First-principles data

| Compound | System | Functional | Remark | Core-level In 3d binding-energy shift (relative to its element's mean in the defect-free film) [eV] |
|---|---|---|---|---|
| a-InGaZnO4 obtained at a quenching rate of 3 K ps⁻¹ | In atom (neighbours O at 2.05, 2.09, 2.16, 2.30, 2.36 and 2.42 Å; nearest metal Zn at 3.00 Å), quenched, defect-free, sample ID 3 | LAK ΔSCF on r2SCAN geometries | not checked against measurements; a learned potential made the glass | -0.04 |